Computed values

- the gas-phase dissociative ionization e⁻ + ZrCl3I → ZrCl3⁺ + I + 2 e⁻: r²SCAN-D4//ωB97X-D3(BJ) (remark: not checked against measurements) thermochemical threshold at 0 K 11.21 eV
- polar orthorhombic (Pca21) Hf0.5Zr0.5O2 with Lu on 18.8% of the cation sites and compensating vacancies on 4.69% of the O sites, stress-free, one quasi-random Hf13Zr13Lu6O61 cell, single domain, axis 1 the long one and 3 along the polarization as counted from fluorite: LDA (remark: not checked against measurements; the polar phase is strongly distorted) elastic constant C44 68 GPa, elastic constant C55 62 GPa, elastic constant C66 89 GPa
- amorphous Si3N4 with 4.3 NH2 and 4.3 NH per nm², etch step (*N)3Si(NH2) + HF(g) → (*N)3SiF + NH3(g) (HF replacing NH2), at the Si that starts bonded to N at 1.72, N at 1.75, N at 1.77 and N at 1.77 Å, whose 1.72 Å bond breaks, 1.16 nm² cell: HSE06-D3(BJ)//r²SCAN+rVV10 (remark: one patch of a glass that a learned potential made; one site of one small amorphous model; the surface is metastable, as it has a lower form) computed electronic gap of the starting thin slab model, counting surface states 4.34 eV, pre-reaction highest occupied energy level of the slab with respect to vacuum -5.17 eV, lowest unoccupied level of the slab relative to the vacuum level before reaction -0.83 eV
- dimer-reconstructed Si(100)-(2×1) surface with each dimer atom capped by one F, etch step (*Si)2(*SiF)Si• + PF5(g) → (*Si)2(*SiF)SiF + PF4(g) (the dangling bond taking F from PF5), 1.18 nm^2 surface supercell: RPBE//r²SCAN+rVV10 (remark: r2SCAN+rVV10 missed its lab check on barriers; includes a rearrangement after desorption; its electronic state is in doubt; semilocal DFT tends to lower or remove radicals' barriers; the path was followed in a higher electronic state) max_(i<j) (Ej − Ei) along the reaction path, including desorption 1.11 eV
- amorphous In-Zn-O with In:Zn = 2:1, O atom (bonded to 3 In and 1 Zn; 3.89 Å from the defect) at interstitial H (charge -1; as H on metal; nearest metals Zn at 1.7 Å, In at 2.0 Å, Zn at 2.7 Å, In at 2.8 Å and In at 3.2 Å): r²SCAN (remark: not checked against measurements; a learned potential made the glass; usually not the lowest form at this charge; without the cell's charged background, about 0.2 eV higher per unit of positive charge; with the core hole its sign may differ) initial-state contribution to the O 1s binding energy shift from the average over O atoms in the defect-free film 0.33 eV, initial-state oxygen 1s core-electron binding energy minus that of the same atom without the defect 0.14 eV
- InGaZnO4 (No. 10), indium–oxygen divacancy (V_{In}–V_{O}), ordered cations, In-site coordination 6 O (2.19 Å mean) and O-site coordination 3 In + 1 Zn (2.12 Å mean), magnetic moment 2 μB at charge +1 and 1 μB at charge 0: HISS (remark: one charge is never the lowest (negative U); such values missed their lab check) emission linewidth at 0 K for electron capture by the +1 charge state 0.53 eV
- gaseous NiF2, 10 Pa in N2 diluent (100 Pa): unimolecular rate theory on PBE0-D3(BJ) (remark: the same calculation in ωB97M-V missed its lab check on main-group rates) log10 of an upper bound on the total one-step unimolecular decomposition rate in s⁻¹ at 100 °C -55.9, log10 of an upper bound on the total one-step unimolecular decomposition rate in s⁻¹ at 200 °C -41.8, log10 of an upper bound on the total one-step unimolecular decomposition rate in s⁻¹ at 300 °C -32.6, log10 of an upper bound on the total one-step unimolecular decomposition rate in s⁻¹ at 400 °C -26.2
- clean Si-Co-Si trilayer-terminated CoSi2(111), N atom (bonded to 2 C and Zr, and to Si of the surface; one of 3 alike) of intact adsorbed Zr(NMe2)4, 0.91 nm⁻² coverage: PBEsol ΔSCF on r²SCAN+rVV10 geometries (remark: not checked against measurements) N 1s binding energy shift relative to N bonded to 2 C and Zr in gas-phase Zr(NMe2)4, with the work function of the adsorbate-free surface added 1.24 eV